* gallium nitride, platinum dopant on a gallium site, charge +1, spin 1, about Cs symmetry, nucleus: Ga with 4 N at 1.93 to 1.99 Å, 3.16 Å from the atom with the most spin, mean of 2 alike: HSE06 (remark: the ground state is unsure; the isotropic part lacks core polarization) smallest-magnitude principal value of the ⁶⁹Ga hyperfine tensor -9.86 MHz, intermediate-magnitude principal value of the ⁶⁹Ga hyperfine tensor -10.9 MHz, largest-magnitude principal value of the ⁶⁹Ga hyperfine tensor -11.7 MHz